Relaxed structures from a DFT study of these cases:
- an O vacancy near the interface of amorphous Al2O3 on amorphous In3GaZn2O8
- an O vacancy with 2 N in place of 2 O beside it near the interface of amorphous Al2O3 on amorphous In3GaZn2O8

They can include metastable forms and reference structures, such as a clean host or a free molecule. Learned potentials proposed many of the starting structures, and made any amorphous part.

A periodic cell (Al52Ga10In30N2O155Zn20, charge +3, net moment 1 μB), relaxed in r2SCAN:
269
Lattice="11 0 0 0 11 0 0 0 26.1985" pbc="T T T"
O 7.549 9.474 0.242
O 0.324 10.04 0.202
In 8.208 3.529 0.398
O 5.418 7.117 0.375
In 2.535 3.704 0.624
Zn 3.624 0.3 0.739
Zn 6.981 0.254 0.804
O 9.164 5.209 0.963
Ga 5.684 5.267 0.986
O 6.011 3.22 1.116
In 3.417 7.421 1.119
In 9.404 9.103 1.077
O 1.29 7.711 1.17
O 3.821 5.19 1.392
In 0.056 6.001 1.414
Zn 0.04 2.387 1.627
O 9.176 2.232 1.665
O 3.26 9.644 1.709
O 3.283 2.009 1.865
Zn 1.328 9.715 1.959
O 1.016 3.948 2.269
O 5.837 0.115 2.383
O 9.418 7.479 2.379
O 8.831 10.546 2.525
O 0.845 0.758 2.555
In 5.321 2.122 2.745
O 6.478 5.69 2.67
Zn 8.411 5.737 2.689
O 3.961 7.225 3.156
Ga 2.323 1.531 3.432
Zn 4.086 5.15 3.39
Ga 10.284 0.082 3.521
Zn 8.862 2.74 3.486
In 4.267 9.459 3.535
O 0.535 6.476 3.603
O 0.193 9.416 3.595
O 7.153 1.983 3.886
O 9.401 4.519 3.987
Ga 10.167 7.711 4.077
In 7.237 10.707 4.087
O 3.543 0.371 4.227
O 4.673 3.493 4.182
Zn 2.287 7.087 4.231
O 6.124 8.934 4.203
In 0.601 4.404 4.321
In 6.332 6.882 4.529
O 10.052 1.542 4.581
O 2.611 5.265 4.805
O 1.759 2.55 4.867
O 8.484 7.108 4.958
O 2.897 8.699 5.135
Zn 1.131 9.465 5.318
O 8.861 10.194 5.465
In 6.31 2.866 5.587
O 6.787 4.981 5.655
O 6.335 0.534 5.932
O 10.796 8.079 5.869
Zn 4.284 0.518 5.986
In 8.894 5.026 6.026
In 3.146 3.843 6.125
O 0.033 4.787 6.342
O 5.111 6.914 6.261
In 9.114 1.068 6.411
Zn 1.177 1.52 6.465
O 4.523 2.365 6.624
O 8.141 2.981 6.747
In 8.818 8.417 6.711
O 1.297 10.6 6.81
In 3.784 8.247 7.017
Zn 0.311 6.545 7.05
Zn 5.809 5.447 7.294
O 10.649 1.677 7.602
O 9.283 6.464 7.648
O 4.273 10.302 7.551
O 2.09 2.831 7.682
O 1.69 7.764 7.84
O 7.095 8.818 7.781
In 6.371 10.826 7.943
O 4.138 4.679 8.094
Ga 0.866 9.487 8.171
O 8.283 0.584 8.316
In 3.965 2.544 8.688
In 7.753 2.772 8.834
O 10.114 9.241 8.829
In 0.344 3.037 8.936
O 5.902 1.712 8.997
O 6.792 4.858 8.952
O 4.249 7.987 9.13
Zn 8.626 5.614 9.271
In 6.421 8.017 9.53
O 9.455 3.848 9.696
Zn 2.22 7.487 9.742
In 3.828 10.123 9.697
O 1.726 9.693 9.813
In 9.281 0.01 10.029
O 3.195 1.109 10.005
In 4.783 5.222 10.032
O 5.955 10.019 10.163
Ga 10.1 8.085 10.342
O 1.708 3.657 10.393
O 8.412 7.285 10.375
O 10.779 1.393 10.478
O 0.454 6.899 10.56
Zn 1.445 0.47 10.68
O 7.986 1.601 10.844
O 4.607 3.29 10.802
Zn 6.027 1.884 11.017
O 3.125 6.305 11.024
O 5.948 6.596 11.156
Ga 2.961 2.777 11.562
O 9.833 9.493 11.6
In 9.514 2.717 11.729
In 1.279 5.276 11.667
O 3.627 9.509 11.942
Zn 5.564 10.286 12.097
Zn 7.572 7.237 12.152
In 4.395 7.546 12.208
O 2.117 1.307 12.355
O 10.622 4.238 12.559
O 5.352 1.076 12.664
O 2.787 4.161 12.807
O 6.185 8.634 12.865
N 7.611 3.322 13.021
Ga 9.95 8.962 13.379
O 10.107 1.441 13.453
Ga 0.968 1.464 13.72
O 8.604 7.683 13.694
In 2.45 9.498 13.655
O 0.641 8.352 13.816
O 3.409 7.435 14.016
Zn 3.155 5.377 14.135
N 7.308 2.793 14.155
Ga 5.958 1.362 14.333
Al 0.021 4.238 14.262
O 1.058 5.639 14.281
In 7.095 8.862 14.712
O 1.325 10.952 14.681
O 1.011 2.905 14.828
O 9.428 9.898 14.949
Al 0.76 7.131 15.106
O 6.535 10.789 15.119
O 9.623 4.357 15.349
In 9.505 0.992 15.382
Al 7.915 3.953 15.445
O 7.3 5.619 15.586
O 3.164 9.444 15.682
O 4.038 5.835 15.88
Al 3.675 7.728 15.922
O 10.255 7.337 16.005
O 5.658 7.772 15.993
O 5.33 1.74 16.058
O 1.988 7.015 16.336
Al 8.718 6.539 16.368
Al 1.93 10.555 16.372
O 2.979 3.613 16.456
Al 5.7 5.927 16.457
Al 9.848 9.034 16.478
Al 1.342 2.722 16.627
O 8.134 8.3 16.748
O 10.509 2.158 16.843
Al 2.409 5.288 16.803
Al 6.368 0.458 16.912
O 8.203 0.531 16.93
O 2.106 1.181 16.98
O 0.371 9.774 17.009
Al 4.485 2.947 17.065
O 8.027 3.217 17.099
O 0.732 4.453 17.113
Al 9.982 3.902 17.232
O 5.667 4.278 17.27
Al 6.476 8.309 17.603
O 5.633 9.976 17.607
O 8.953 5.39 17.683
O 4.005 7.82 17.946
O 6.617 6.44 18.004
Al 7.247 4.614 18.084
O 2.628 10.23 18.222
Al 8.283 1.729 18.276
O 2.712 5.412 18.548
Al 4.163 9.492 18.461
O 6.54 1.413 18.57
O 4.07 2.132 18.558
Al 2.501 1.163 18.84
Al 0.916 9.601 18.761
O 1.352 2.695 18.872
O 9.714 3.314 19.025
Al 2.908 7.048 19.134
Al 1.375 4.459 19.231
O 1.394 7.935 19.212
O 6.821 8.495 19.327
O 10.204 9.054 19.255
O 9.31 0.87 19.439
O 0.825 0.284 19.517
Al 10.817 1.902 19.521
O 0.055 5.593 19.49
O 7.466 4.696 19.832
Al 7.234 6.801 19.776
Al 5.178 1.63 19.879
Al 9.395 4.957 19.932
Al 10.697 7.354 19.908
O 8.952 6.76 20.042
O 4.519 9.388 20.199
Al 9.427 10.296 20.241
O 3.38 0.809 20.462
Al 6.305 9.715 20.541
O 3.522 6.77 20.768
O 5.922 0.428 21.035
O 5.886 2.876 21
O 1.924 4.308 20.982
O 6.005 6.361 20.961
O 7.984 9.962 21.072
O 0.374 1.956 21.253
Al 0.879 0.23 21.442
Al 6.147 4.607 21.352
O 1.882 9.75 21.414
Al 3.595 10.285 21.477
O 9.837 4.588 21.612
O 0.123 7.375 21.626
O 10.341 10.443 21.723
Al 2.95 5.481 21.812
Al 4.909 7.49 21.838
Al 1.332 3.084 22.122
O 6.141 8.78 22.119
Al 6.582 1.665 22.232
O 4.384 4.568 22.326
Al 1.62 8.151 22.41
Al 0.071 5.743 22.547
O 3.516 8.491 22.632
O 8.196 2.323 22.683
Al 7.603 9.558 22.736
O 7.177 4.853 22.838
O 1.855 6.329 22.885
O 2.719 2.392 22.998
Al 8.823 4.127 23.002
O 4.037 10.977 23.147
O 1.023 0.395 23.341
O 0.617 4.063 23.349
Al 10.448 10.023 23.423
O 7.044 0.094 23.501
Al 4.143 3.284 23.499
O 9.005 8.898 23.538
O 5.573 2.256 23.65
O 5.047 6.746 23.59
O 9.725 5.861 23.739
Al 2.65 0.813 23.813
O 0.713 8.816 23.869
Al 6.46 5.825 24.152
Al 8.586 1.558 24.261
Al 4.07 8.087 24.262
Al 5.421 10.92 24.296
Al 9.194 7.351 24.448
O 9.863 0.355 24.559
O 9.351 3.345 24.624
O 7.465 7.151 24.802
O 5.332 9.215 24.843
Al 0.074 3.815 24.989
O 3.983 3.344 25.268
Al 0.547 0.573 25.382
O 2.752 8.007 25.362
O 2.362 0.489 25.479
O 6.419 4.642 25.466
O 7.447 1.798 25.619
Al 5.67 2.586 25.571
Al 0.962 8.381 25.635
O 5.175 0.789 25.825
O 10.229 7.717 25.811
Al 6.492 8.265 25.811
O 0.538 2.304 25.862
O 0.986 4.948 25.972

A periodic cell (Al52Ga10In30N2O155Zn20, charge +4), relaxed in r2SCAN:
269
Lattice="11 0 0 0 11 0 0 0 26.1985" pbc="T T T"
O 0.324 10.031 0.213
O 7.549 9.464 0.255
In 8.219 3.516 0.404
O 5.427 7.111 0.386
In 2.546 3.702 0.629
Zn 3.617 0.297 0.736
Zn 6.962 0.238 0.801
O 9.175 5.193 0.98
Ga 5.695 5.263 0.991
O 6.022 3.215 1.126
In 3.428 7.418 1.123
In 9.406 9.095 1.08
O 1.301 7.702 1.175
O 3.832 5.184 1.407
In 0.064 5.997 1.415
Zn 0.053 2.391 1.635
O 9.19 2.224 1.679
O 3.265 9.643 1.719
O 3.293 2.003 1.877
Zn 1.332 9.704 1.962
O 1.028 3.951 2.283
O 5.844 0.106 2.405
O 9.434 7.469 2.387
O 8.842 10.53 2.546
O 0.857 0.758 2.568
O 6.487 5.684 2.683
Zn 8.421 5.73 2.697
In 5.332 2.118 2.752
O 3.981 7.224 3.166
Ga 2.336 1.527 3.445
Zn 4.089 5.136 3.398
Ga 10.298 0.084 3.522
Zn 8.875 2.735 3.494
In 4.283 9.465 3.535
O 0.55 6.477 3.624
O 0.205 9.414 3.606
O 7.164 1.976 3.902
O 9.413 4.513 4.005
Ga 10.18 7.712 4.083
In 7.252 10.706 4.102
O 4.68 3.48 4.2
Zn 2.307 7.082 4.234
O 6.129 8.941 4.236
O 3.555 0.37 4.252
In 0.614 4.406 4.334
In 6.334 6.884 4.523
O 10.057 1.535 4.598
O 2.629 5.262 4.829
O 1.767 2.546 4.882
O 8.491 7.107 4.964
O 2.912 8.695 5.147
Zn 1.145 9.463 5.319
O 8.866 10.195 5.49
In 6.327 2.866 5.597
O 6.795 4.98 5.661
O 10.798 8.088 5.885
Zn 4.317 0.521 5.998
O 6.365 0.54 5.973
In 8.902 5.028 6.034
In 3.158 3.823 6.137
O 5.144 6.93 6.277
In 9.115 1.072 6.427
O 0.04 4.785 6.362
Zn 1.187 1.518 6.479
O 4.554 2.366 6.656
In 8.81 8.416 6.705
O 8.145 2.989 6.779
O 1.307 10.598 6.813
Zn 0.32 6.549 7.044
In 3.801 8.252 7.017
Zn 5.808 5.439 7.29
O 10.659 1.675 7.619
O 4.29 10.305 7.571
O 2.117 2.813 7.703
O 9.284 6.472 7.658
O 1.696 7.766 7.845
O 7.112 8.838 7.804
In 6.381 10.852 7.997
O 4.136 4.691 8.093
Ga 0.869 9.484 8.164
O 8.302 0.589 8.342
In 4.009 2.545 8.719
O 10.125 9.255 8.846
In 7.746 2.76 8.862
In 0.362 3.037 8.943
O 6.771 4.905 8.969
O 5.933 1.731 9.093
O 4.261 7.962 9.122
Zn 8.62 5.613 9.267
In 6.421 8.004 9.516
O 9.438 3.844 9.694
Zn 2.202 7.505 9.748
In 3.83 10.131 9.7
O 1.735 9.689 9.805
In 9.325 0.023 10.038
O 3.192 1.113 10.01
In 4.739 5.265 10.022
O 5.944 9.99 10.158
Ga 10.09 8.087 10.341
O 1.705 3.685 10.399
O 8.398 7.296 10.371
O 10.806 1.412 10.495
O 0.437 6.901 10.562
Zn 1.457 0.47 10.674
O 4.582 3.337 10.794
O 8.041 1.548 10.894
O 3.112 6.343 11.035
O 5.931 6.622 11.152
Zn 6.127 2.138 11.277
Ga 2.953 2.777 11.562
O 9.828 9.494 11.6
In 9.511 2.748 11.735
In 1.289 5.297 11.689
O 3.603 9.523 11.931
Zn 7.553 7.282 12.145
Zn 5.559 10.338 12.063
In 4.395 7.583 12.212
O 2.094 1.312 12.354
O 10.639 4.237 12.547
O 5.197 1.072 12.676
N 7.297 3.179 12.79
O 2.806 4.169 12.805
O 6.18 8.685 12.851
Ga 9.941 8.957 13.378
O 10.062 1.492 13.507
Ga 0.942 1.476 13.713
O 8.579 7.701 13.687
In 2.436 9.518 13.651
O 0.636 8.36 13.795
N 7.072 2.901 13.991
O 3.405 7.45 14.004
Zn 3.162 5.376 14.141
Al 0.047 4.232 14.249
O 1.056 5.658 14.218
Ga 5.786 1.383 14.348
In 7.083 8.915 14.709
O 1.286 10.962 14.685
O 1.048 2.911 14.815
O 9.425 9.871 14.957
Al 0.753 7.131 15.08
O 6.562 10.862 15.091
O 9.62 4.314 15.282
Al 7.919 3.936 15.357
In 9.612 0.915 15.454
O 7.29 5.602 15.527
O 3.159 9.46 15.661
O 4.032 5.846 15.867
Al 3.671 7.738 15.91
O 10.244 7.32 15.978
O 5.658 7.783 15.966
O 5.266 1.717 16.101
Al 8.69 6.539 16.334
O 1.98 7.021 16.309
Al 5.701 5.925 16.426
Al 1.933 10.564 16.378
O 2.981 3.629 16.467
Al 9.848 9.005 16.494
Al 1.358 2.736 16.624
O 8.127 8.298 16.731
O 10.543 2.156 16.846
Al 2.389 5.299 16.803
Al 6.384 0.478 16.913
O 8.221 0.532 16.943
O 2.12 1.191 16.982
O 8.021 3.201 17.015
O 0.715 4.468 17.037
O 0.363 9.78 17
Al 4.471 2.957 17.098
Al 9.977 3.9 17.188
O 5.665 4.278 17.242
O 8.946 5.376 17.628
Al 6.471 8.306 17.59
O 5.643 9.983 17.589
O 4.006 7.825 17.929
Al 7.254 4.596 18.037
O 6.624 6.437 17.961
O 2.628 10.222 18.208
Al 8.298 1.751 18.283
Al 4.171 9.498 18.45
O 2.7 5.418 18.544
O 6.546 1.447 18.56
O 4.058 2.159 18.598
Al 0.918 9.594 18.759
Al 2.497 1.167 18.851
O 1.335 2.714 18.859
O 9.657 3.282 18.985
Al 2.917 7.053 19.134
O 1.39 7.919 19.192
O 10.202 9.041 19.235
Al 1.395 4.458 19.271
O 6.809 8.477 19.315
O 9.311 0.856 19.437
O 0.829 0.286 19.498
Al 10.809 1.896 19.511
O 0.043 5.556 19.471
O 7.456 4.692 19.793
Al 7.228 6.779 19.751
Al 5.192 1.636 19.885
Al 9.38 4.935 19.923
Al 10.694 7.332 19.89
O 8.95 6.741 20.009
O 4.518 9.387 20.187
Al 9.425 10.28 20.233
O 3.36 0.796 20.473
Al 6.305 9.702 20.535
O 3.523 6.761 20.769
O 5.933 0.423 21.022
O 5.897 2.871 21.012
O 1.934 4.302 21
O 6.008 6.351 20.952
O 7.985 9.938 21.063
O 0.379 1.954 21.238
Al 0.886 0.223 21.427
Al 6.144 4.601 21.357
O 1.872 9.727 21.392
Al 3.587 10.265 21.477
O 9.828 4.573 21.603
O 0.125 7.352 21.607
O 10.345 10.435 21.709
Al 2.957 5.479 21.83
Al 4.915 7.48 21.838
Al 1.332 3.069 22.131
O 6.137 8.775 22.116
Al 6.59 1.652 22.236
O 4.389 4.561 22.336
Al 1.614 8.14 22.402
Al 0.068 5.731 22.542
O 3.515 8.486 22.625
O 8.201 2.317 22.691
Al 7.604 9.547 22.731
O 7.177 4.848 22.839
O 1.851 6.325 22.892
O 2.719 2.389 23.012
Al 8.824 4.12 23.006
O 4.037 10.967 23.144
O 1.027 0.384 23.32
O 0.607 4.053 23.348
Al 10.455 10.022 23.413
O 7.046 0.086 23.496
Al 4.149 3.274 23.508
O 9.01 8.896 23.535
O 5.049 6.743 23.59
O 5.575 2.238 23.658
O 9.722 5.856 23.732
Al 2.648 0.801 23.808
O 0.713 8.807 23.865
Al 6.463 5.819 24.155
Al 8.591 1.551 24.266
Al 4.07 8.09 24.257
Al 5.422 10.919 24.293
Al 9.199 7.348 24.445
O 9.873 0.35 24.559
O 9.353 3.34 24.633
O 7.469 7.146 24.802
O 5.335 9.212 24.844
Al 0.078 3.805 24.994
O 3.992 3.337 25.278
Al 0.545 0.565 25.393
O 2.758 8.007 25.366
O 2.358 0.474 25.474
O 6.426 4.636 25.473
O 7.452 1.788 25.627
Al 5.678 2.58 25.578
Al 0.966 8.373 25.633
O 5.18 0.779 25.835
O 10.234 7.707 25.814
Al 6.495 8.259 25.81
O 0.542 2.296 25.871
O 0.993 4.937 25.978

A periodic cell (Al52Ga10In30N2O155Zn20, charge +6), relaxed in HSE06:
269
Lattice="11 0 0 0 11 0 0 0 26.1985" pbc="T T T"
O 0.306 9.994 0.214
O 7.547 9.445 0.262
In 8.233 3.483 0.43
O 5.432 7.114 0.375
In 2.571 3.713 0.627
Zn 3.609 0.291 0.719
Zn 6.925 0.205 0.786
Ga 5.717 5.276 0.985
O 6.045 3.215 1.128
O 9.193 5.136 1.052
In 3.44 7.42 1.101
In 9.393 9.063 1.073
O 1.311 7.659 1.165
O 3.854 5.188 1.381
In 0.076 5.964 1.406
Zn 0.077 2.411 1.612
O 9.22 2.22 1.711
O 3.27 9.633 1.716
O 3.312 2.006 1.866
Zn 1.335 9.66 1.944
O 1.046 3.967 2.284
O 5.852 0.112 2.426
O 9.458 7.454 2.382
O 0.863 0.747 2.525
O 8.854 10.484 2.565
In 5.353 2.119 2.735
O 6.495 5.696 2.696
Zn 8.436 5.732 2.732
O 3.986 7.224 3.143
Ga 2.336 1.497 3.396
Zn 4.106 5.153 3.355
Ga 10.325 0.085 3.47
Zn 8.923 2.715 3.526
In 4.297 9.467 3.513
O 0.218 9.41 3.604
O 0.546 6.456 3.656
O 7.179 1.994 3.876
O 9.478 4.49 4.102
Ga 10.195 7.715 4.066
In 7.28 10.704 4.091
O 3.534 0.353 4.239
O 4.692 3.488 4.176
Zn 2.32 7.073 4.203
O 6.128 8.953 4.237
In 0.638 4.402 4.344
In 6.337 6.901 4.518
O 10.075 1.477 4.609
O 1.754 2.526 4.823
O 2.618 5.25 4.815
O 8.483 7.093 4.941
O 2.928 8.678 5.132
Zn 1.16 9.434 5.316
In 6.402 2.855 5.577
O 8.824 10.206 5.565
O 6.799 4.959 5.675
Zn 4.366 0.521 5.944
O 6.394 0.553 5.926
In 3.253 3.716 5.929
O 10.778 8.079 5.873
In 8.885 5.036 6.057
O 5.206 6.955 6.298
In 9.197 1.06 6.471
Zn 1.223 1.472 6.46
O 4.638 2.367 6.623
O 0.074 4.732 6.573
In 8.781 8.406 6.667
O 8.195 2.977 6.784
O 1.285 10.578 6.803
In 3.823 8.255 6.979
Zn 0.308 6.596 7.053
Zn 5.798 5.414 7.288
O 2.195 2.858 7.547
O 4.348 10.301 7.509
O 10.721 1.725 7.636
O 9.252 6.489 7.622
O 1.713 7.786 7.822
O 7.161 8.886 7.853
In 6.422 10.874 7.911
O 4.174 4.693 8.151
Ga 0.87 9.489 8.172
O 8.303 0.637 8.404
In 0.378 3.477 8.44
In 4.001 2.585 8.64
In 7.788 2.813 8.861
O 10.14 9.28 8.874
O 5.931 1.746 9.012
O 6.807 4.863 8.989
O 4.281 8.033 9.095
Zn 8.606 5.656 9.257
In 6.399 8.067 9.52
O 9.559 3.921 9.575
In 3.855 10.159 9.602
Zn 2.246 7.557 9.716
O 1.792 9.7 9.773
O 3.25 1.122 9.911
In 4.794 5.242 10.04
In 9.262 10.986 10.067
O 5.939 10.055 10.189
O 1.549 3.686 10.264
Ga 10.066 8.117 10.346
O 8.379 7.321 10.361
O 0.438 6.962 10.516
Zn 1.512 0.532 10.568
O 10.77 1.206 10.566
O 4.549 3.327 10.839
O 7.989 1.89 10.927
Zn 5.985 1.918 10.988
O 3.121 6.341 10.974
O 5.916 6.662 11.127
In 9.805 2.746 11.498
Ga 2.842 2.905 11.481
In 1.207 5.327 11.522
O 9.751 9.473 11.635
O 3.562 9.521 11.99
Zn 7.54 7.357 12.126
Zn 5.475 10.279 12.075
In 4.353 7.573 12.184
O 2.123 1.403 12.276
O 10.596 4.308 12.521
O 5.419 1.092 12.733
O 2.616 4.274 12.73
N 6.84 3.907 12.824
O 6.121 8.658 12.894
Ga 9.903 8.97 13.423
O 10.114 1.542 13.474
Ga 0.99 1.427 13.662
O 8.54 7.734 13.69
In 2.353 9.363 13.681
N 7.154 3.728 13.85
O 0.539 8.284 13.929
O 3.388 7.422 13.994
Zn 2.984 5.45 14.125
Al 0.083 4.143 14.205
O 0.96 5.617 14.444
Ga 5.445 0.986 14.473
O 1.34 10.93 14.64
In 7.048 8.811 14.741
O 1.128 2.853 14.784
O 9.41 9.937 14.963
O 9.681 3.985 15.247
O 6.414 10.698 15.236
Al 0.59 7.092 15.277
In 9.635 0.998 15.412
O 7.276 5.778 15.525
Al 8.091 4.249 15.712
O 3.164 9.443 15.659
O 4.017 5.862 15.877
Al 3.636 7.728 15.937
O 5.61 7.807 16.035
O 5.34 1.784 16.073
O 10.091 7.374 16.197
O 3.024 3.627 16.443
O 1.956 7.033 16.372
Al 1.934 10.543 16.37
Al 5.686 5.969 16.453
Al 9.781 9.129 16.542
Al 1.436 2.698 16.58
Al 8.476 6.734 16.718
Al 2.408 5.292 16.806
O 8.025 8.509 16.816
O 8.243 0.527 16.906
O 10.623 2.08 16.884
Al 6.412 0.476 16.994
O 2.207 1.169 16.957
O 7.878 3.094 17.031
O 0.777 4.416 17.049
O 0.355 9.813 16.999
Al 4.486 2.985 17.12
Al 10.122 3.807 17.222
O 5.637 4.352 17.311
O 8.892 5.17 17.4
Al 6.365 8.388 17.652
O 5.586 10.045 17.712
O 6.834 6.471 17.901
O 4.054 7.816 17.994
Al 7.216 4.459 18.124
O 2.605 10.19 18.202
Al 8.325 1.707 18.286
Al 4.128 9.498 18.546
O 6.573 1.432 18.587
O 4.094 2.154 18.591
O 2.724 5.393 18.55
Al 2.524 1.145 18.845
Al 0.915 9.578 18.755
O 1.371 2.678 18.873
O 9.659 3.24 18.964
Al 2.927 7.023 19.158
O 1.4 7.895 19.184
O 10.21 9.021 19.226
Al 1.44 4.418 19.287
O 9.336 0.814 19.426
O 0.048 5.487 19.432
O 6.758 8.433 19.361
O 0.852 0.263 19.508
Al 10.842 1.846 19.5
O 7.492 4.677 19.819
O 8.985 6.691 19.843
Al 7.244 6.755 19.774
Al 5.184 1.599 19.913
Al 10.73 7.293 19.855
Al 9.406 4.88 19.955
Al 9.43 10.245 20.24
O 4.509 9.327 20.26
O 3.435 0.739 20.422
Al 6.297 9.68 20.575
O 3.521 6.728 20.79
O 6.005 6.315 20.947
O 5.964 0.407 21.034
O 5.893 2.858 21.021
O 1.94 4.29 21.019
O 7.99 9.886 21.06
O 0.387 1.934 21.231
Al 0.866 0.2 21.442
Al 6.096 4.579 21.428
O 1.862 9.716 21.395
Al 3.576 10.228 21.514
O 9.823 4.566 21.621
O 0.124 7.307 21.577
O 10.333 10.413 21.717
Al 4.912 7.476 21.833
Al 2.953 5.466 21.867
Al 1.327 3.05 22.137
O 6.148 8.75 22.143
Al 6.606 1.638 22.248
O 4.382 4.536 22.367
Al 1.599 8.121 22.404
Al 0.069 5.714 22.557
O 3.503 8.479 22.625
O 8.202 2.322 22.708
Al 7.61 9.537 22.743
O 7.167 4.843 22.862
O 1.836 6.317 22.906
O 2.711 2.364 23.015
Al 8.819 4.127 23.036
O 4.025 10.96 23.149
O 1.017 0.361 23.314
O 0.601 4.037 23.347
Al 10.451 10.01 23.423
O 7.053 0.079 23.492
Al 4.144 3.233 23.523
O 9.01 8.885 23.544
O 5.037 6.738 23.585
O 5.572 2.203 23.663
O 9.711 5.846 23.726
Al 2.629 0.778 23.814
O 0.697 8.78 23.86
Al 6.449 5.821 24.172
Al 8.6 1.553 24.276
Al 4.07 8.094 24.254
Al 5.424 10.932 24.283
Al 9.197 7.337 24.445
O 9.871 0.34 24.561
O 9.356 3.337 24.652
O 7.467 7.143 24.798
O 5.334 9.219 24.835
Al 0.088 3.77 24.993
O 3.999 3.309 25.285
Al 0.531 0.535 25.41
O 2.758 8.006 25.362
O 2.338 0.439 25.472
O 6.426 4.638 25.484
O 7.458 1.785 25.632
Al 5.692 2.575 25.586
Al 0.96 8.345 25.629
O 5.19 0.77 25.84
O 10.23 7.678 25.815
Al 6.492 8.259 25.793
O 0.537 2.265 25.862
O 1 4.895 25.978
